First-principles data

Within r²SCAN on HSE06 geometries, a vacancy of Si next to interstitial O in 4H-SiC (space group P63mc) (4H polytype, charge -1, spin 1/2, on the hexagonal site of Si, about Cs symmetry, nucleus: C with 3 Si at 1.82 to 1.84 Å, with the most spin) (remark: in a test radical the isotropic part was over 25% off the all-electron value) is found to have an isotropic ¹³C hyperfine coupling constant of 166 MHz and a dipolar ¹³C hyperfine coupling constant T (A∥ = a_iso + 2T) of 61.7 MHz.